Computed values

[r2SCAN] LaCu2GaGe in I4mm: resistivity from phonons at 300 K (in the basal plane) = 16.24 μΩ cm, resistivity from phonons at 300 K (along c) = 11.77 μΩ cm, electron-phonon coupling constant λ = 0.355, electrons' mean free path at 300 K = 9.944 nm
[PBEsol] hafnium indium carbide MAX phase: resistivity from phonons at 300 K (in the basal plane) = 8.769 μΩ cm, resistivity from phonons at 300 K (along c) = 41.87 μΩ cm, electron-phonon coupling constant λ = 0.157, electrons' mean free path at 300 K = 17.08 nm; vs experiment: resistivity = 19 μΩ cm (300 K)
[PBEsol] IrNiSn₄ in P4/mmm, no. 123, lattice fixed to that of CoNiSn₄: resistivity from phonons at 300 K (in the basal plane) = 9.577 μΩ cm, resistivity from phonons at 300 K (along c) = 11.85 μΩ cm, electron-phonon coupling constant λ = 0.226, electrons' mean free path at 300 K = 17.53 nm
[PBEsol] Mg₂NiCu₃ in R3̄m, no. 166, lattice fixed to that of Mg₂IrCu₃: resistivity from phonons at 300 K (in the basal plane) = 5.686 μΩ cm, resistivity from phonons at 300 K (along c) = 16.91 μΩ cm, electron-phonon coupling constant λ = 0.167, electrons' mean free path at 300 K = 19.45 nm
[PBEsol] YTiSi in P4/nmm, no. 129: resistivity from phonons at 300 K (in the basal plane) = 51.61 μΩ cm, resistivity from phonons at 300 K (along c) = 120.7 μΩ cm, electron-phonon coupling constant λ = 0.376, electrons' mean free path at 300 K = 3.112 nm
[r2SCAN] BaCaPdGa in R3m, no. 160: resistivity from phonons at 300 K (in the basal plane) = 62.79 μΩ cm, resistivity from phonons at 300 K (along c) = 100.7 μΩ cm, electron-phonon coupling constant λ = 0.652, electrons' mean free path at 300 K = 3.317 nm
[r2SCAN] YNiSiN in P4/nmm, no. 129: resistivity from phonons at 300 K (in the basal plane) = 24.07 μΩ cm, resistivity from phonons at 300 K (along c) = 37.77 μΩ cm, electron-phonon coupling constant λ = 0.333, electrons' mean free path at 300 K = 6.734 nm
[r2SCAN] HfNb₂Ti₃N₆ in P312, no. 149: resistivity from phonons at 300 K (in the basal plane) = 49.24 μΩ cm, resistivity from phonons at 300 K (along c) = 39.28 μΩ cm, electron-phonon coupling constant λ = 0.663, electrons' mean free path at 300 K = 2.659 nm